With r²SCAN, we obtain for Ag2PrZn3 (P6/mmm) a formation enthalpy of -0.3 eV/atom.